Calculated properties

Task: estimate the r2SCAN+rVV10 result for melt-quenched amorphous Hf0.77Al0.15Zr0.08O0.92N0.67 (remark: a learned potential made the glass; this method failed its lab check; its conductivities tend to be low).
Answer: k$_{AF}$ (T = 100 K) 0.399 W/mK, k$_{AF}$ (T = 150 K) 0.548 W/mK, k$_{AF}$ (T = 200 K) 0.666 W/mK, k$_{AF}$ (T = 250 K) 0.754 W/mK, k$_{AF}$ (T = 400 K) 0.902 W/mK and k$_{AF}$ (T = 500 K) 0.948 W/mK

Task: estimate the r2SCAN+rVV10 result for amorphous Sb$_{33}$Ge$_{30}$S$_{37}$ (remark: a learned potential made the glass; this method failed its lab check; its conductivities tend to be low).
Answer: k$_{AF}$ (T = 100 K) 0.160 W/mK, k$_{AF}$ (T = 150 K) 0.171 W/mK, k$_{AF}$ (T = 200 K) 0.176 W/mK, k$_{AF}$ (T = 250 K) 0.179 W/mK, k$_{AF}$ (T = 400 K) 0.182 W/mK and k$_{AF}$ (T = 500 K) 0.183 W/mK

Task: estimate the r2SCAN+rVV10 result for amorphous 59.7SiO$_{2}$–29.8GeO$_{2}$–10.5Al$_{2}$O$_{3}$ (mol%) (remark: a learned potential made the glass; the cells have voids; this method failed its lab check; its conductivities tend to be low).
Answer: k$_{AF}$ (T = 100 K) 0.425 W/mK, k$_{AF}$ (T = 150 K) 0.565 W/mK, k$_{AF}$ (T = 200 K) 0.657 W/mK, k$_{AF}$ (T = 250 K) 0.721 W/mK, k$_{AF}$ (T = 400 K) 0.835 W/mK and k$_{AF}$ (T = 500 K) 0.876 W/mK

Q: What does r2SCAN+rVV10 give for amorphous C$_{53}$Si$_{31}$O$_{10}$H$_{6}$ (2.655 g/cm3) (remark: a learned potential made the glass; this method failed its lab check; its conductivities tend to be low)?
A: The k$_{AF}$ (T = 600 K) is 1.28 W/mK.

Q: What does r2SCAN+rVV10 give for amorphous 50.8Ta$_{2}$O$_{5}$–41.3ZrO$_{2}$–7.9Al$_{2}$O$_{3}$ (mol%) (remark: a learned potential made the glass; this method failed its lab check; its conductivities tend to be low)?
A: The k$_{AF}$ (T = 100 K) is 0.378 W/mK, the k$_{AF}$ (T = 150 K) is 0.520 W/mK, the k$_{AF}$ (T = 200 K) is 0.624 W/mK, the k$_{AF}$ (T = 250 K) is 0.700 W/mK, the k$_{AF}$ (T = 400 K) is 0.830 W/mK and the k$_{AF}$ (T = 500 K) is 0.872 W/mK.

Task: estimate the r2SCAN+rVV10 result for amorphous Sb$_{14}$Si$_{10}$Te$_{61}$Se$_{15}$ (remark: a learned potential made the glass; this method failed its lab check; its conductivities tend to be low).
Answer: k$_{AF}$ (T = 600 K) 0.133 W/mK

Q: What does r2SCAN+rVV10 give for amorphous Zn48Ge30Ga22 oxide (remark: a learned potential made the glass; this method failed its lab check; its conductivities tend to be low)?
A: The k$_{AF}$ (T = 100 K) is 0.431 W/mK, the k$_{AF}$ (T = 150 K) is 0.552 W/mK, the k$_{AF}$ (T = 200 K) is 0.630 W/mK, the k$_{AF}$ (T = 250 K) is 0.683 W/mK, the k$_{AF}$ (T = 400 K) is 0.766 W/mK and the k$_{AF}$ (T = 500 K) is 0.792 W/mK.

Q: What does r2SCAN+rVV10 give for amorphous 62Nb$_{2}$O$_{5}$–38Bi$_{2}$O$_{3}$ (mol%) (remark: a learned potential made the glass; this method failed its lab check; its conductivities tend to be low)?
A: The k$_{AF}$ (T = 600 K) is 0.774 W/mK.